1. ordered ScIn0.5Al0.5O3 (R3), R3-type order, 23% pairs of dissimilar atoms: DFT (LDA) configurational energy relative to the ordered R3 structure containing 46% unlike pairs 13.32 meV/atom
2. ordered Cd0.5Zn0.5SnO3 (R3), R3-type order, 77% pairs of dissimilar atoms: MACE-MPA-0+D3(BJ) (machine-learned potential) configurational energy relative to the ordered R3 structure containing 46% unlike pairs 25.51 meV/atom